Formula & Space group & Method & Computed band gap E$_g$ [eV] & measured \\
\hline
Mo$_3$Te$_3$I & R$\bar{3}$ & HSE06 & 0.00 & band gap = 0 eV (a metal, no gap) \\
AcTcN$_3$ & Pm$\bar{3}$m & r2SCAN+rVV10 & 0.00 & - \\
PdSbPo & P2$_1$3 & r2SCAN & 0.00 & - \\
NaZnSiO3(OH) & P2_12_12_1 & r2SCAN & 4.10 & - \\
Hg$_3$ZrTe$_2$Br$_6$ & C2/c & HSE06 & 2.99 & - \\
NaAgY2S4 & R-3m & HSE06 & 3.09 & - \\
KI$_2$O$_5$F & Pc & DD-r2SCANH with spin-orbit coupling & 5.53 & - \\
thallium calcium bromide & Cmcm & HSE06 & 4.62 & - \\